DFT results

Q: What does DFT-LDA give for Mo₂SnS₆ (P-3m1)?
A: The calculated band gap is 0.00 eV.